An O atom (neighbours Ga at 1.84 Å (which has 4 O), Zn at 1.94 Å (4 O), In at 2.14 Å (6 O); 3.08 Å from the defect) at an O vacancy (charge +2; the missing O was bonded to 1 Ga and 2 Zn; nearest metals Ga at 2.0 Å, Zn at 2.1 Å, Zn at 2.7 Å, Ga at 3.1 Å and Ga at 3.1 Å) in a-InGaZnO4 (cooling rate 3 K/ps) was studied in LAK with a full core hole on r²SCAN geometries (remark: such values missed their lab check; a learned potential made the glass; the structure isn't a minimum in HSE06; includes a lasting rearrangement of the glass), where its shift of the onset of the O K-edge absorption (relative to the same atom without the defect) equals -0.44 eV and its shift of the centroid of the O K-edge absorption (relative to the same atom without the defect) equals -0.10 eV. The reaction O-H* + hexyne → O-(hexyne·H)* (hexyne = 3-hexyne) on TiN(111), with a full layer of O in the places of the next N, and H on one O in three (0.93 nm² cell) was studied in optB88-vdW//r²SCAN+rVV10 (remark: r2SCAN+rVV10 missed its lab check on barriers; a higher saddle may lie on the way; its electronic state is in doubt), where its activation barrier (from the adsorbed state) equals 0.91 eV and its transition-state energy (relative to the separated reactants) equals -0.07 eV. A freestanding nanowire (growth direction [10-10], diameter 1.15 nm) of Ru (space group No. 194) (periodic cell of 36 atoms, current parallel to the wire, at 300 K) was studied in r²SCAN (remark: not checked against measurements; magnetic here, unlike the bulk, perhaps spuriously; functionals differ widely on its moments), where its ballistic conductance equals 7.15 G₀, its ballistic conductance per cross-sectional area equals 0.533 ×10¹⁵ S/m², its ratio to the bulk's ballistic conductance per area equals 0.379, its ratio to the bulk's conductivity (at the same constant relaxation time) equals 0.126 and its share of the ballistic conductance in the majority spin channel equals 54 %. Osmium replacing zirconium in m-ZrO2 (spin magnetic moments of 1 and 2 μB in charge states +3 and +2, respectively) was studied in HISS (remark: the host also self-traps holes; such barriers missed their lab check, and real ones can be far lower), where its classical capture barrier from the configuration-coordinate curves (hole capture at charge +2) equals 0.00 eV and its Marcus capture barrier (hole capture at charge +2) equals 0.01 eV. Within r²SCAN+rVV10//PBE0-D3(BJ), the gas-phase reaction SiI3OCH(CH3)2 → CH3CHCH2 + SiI3OH (remark: not checked against measurements) is found to have a reaction enthalpy at 298 K of 78.1 kJ/mol. Within rev-vdW-DF2//r²SCAN+rVV10, AsH3 adsorbed on amorphous Si3N4 with 4.3 NH2 and 4.3 NH per nm² (coverage 0.86 per nm², intact) (remark: not checked against measurements; one small patch, and a learned potential made the glass; the surface is metastable, as it has a lower form) is found to have an adsorption energy (negative if bound) of -0.33 eV. Within ωB97M-V/SMD//B3LYP-D4 with no outer waters and a literature proton hydration energy, the deprotonation of [Ce(SO4)2(H2O)5] in water to give [Ce(SO4)2(OH)(H2O)3]⁻, H2O and H⁺ (ligand, in any protonation state: sulfate) (remark: this method missed its lab check; the method's mean absolute error on like measurements is 4.1 log units) is found to have a pKa at 25 °C of -2.8 and a standard Gibbs energy of reaction at 25 °C of -16.2 kJ/mol. the gas-phase dissociative electron attachment e⁻ + BH2(NMe2) → BH(NMe2)⁻ + H was studied in PBE0-D3(BJ)//ωB97X-D3(BJ) (remark: not checked against measurements), where its thermochemical threshold energy at 0 K equals 4.56 eV.